Simulation summary

At the DFT (PBEsol) level, Ru<sub>2</sub>TbB<sub>2</sub> (#139) shows a density of states N(E) averaged over approximately E<sub>F</sub> ± 0.2 eV of 1.658 states/eV per atom, a spin polarisation near the Fermi level of -65.21 % and a maximum local spin moment of 5.954 μ_B.